First-principles data

| compound | system | functional | remark | result |
|---|---|---|---|---|
| hydroxylated anatase TiO2(001) at a terminal OH coverage of 4.7 nm⁻² | surface Ti atom (bonded to 4 O, and to 2 O of the adsorbate; 1.4 Å below the adsorbate-free surface's top heavy atom) beside the adsorbed product of the step OH* + H2O2 → OOH* + H2O, adsorbed at a surface density of 0.78 × 10¹⁴ per cm² | PBEsol ΔSCF on r²SCAN+rVV10 geometries | the real surface's full reconstruction is left out; its calibration, in a metal, may not carry over; the product may have lower forms; less sure for a transition metal in a compound | core-level Ti 2p3/2 binding energy (from the vacuum level of the adsorbate-free surface, calibrated to one measured line) 462.73 eV |
| bare TiN (100) substrate | surface Ti atom (bonded to 5 N, and to Cl of the adsorbate; 0.1 Å below the adsorbate-free surface's top heavy atom; one of 2 alike) beside intact adsorbed SiMe2Cl2, adsorbed at a surface density of 0.86 × 10¹⁴ per cm² | r²SCAN ΔSCF on r²SCAN+rVV10 geometries | its lab check passed, but had no case like this; partly dissociated, with a bond stretched by over 18%; its calibration, in a metal, may not carry over; at best metastable, as a reacted form is lower | core-level Ti 2p3/2 binding energy (from the Fermi level, calibrated to one measured line) 454.81 eV |